{"compound": "crystalline Pb on amorphous Al2O3", "method": "r2SCAN", "remark": "a learned potential made the glass; this method failed its lab check", "gate electrode EWF [eV]": 4.112}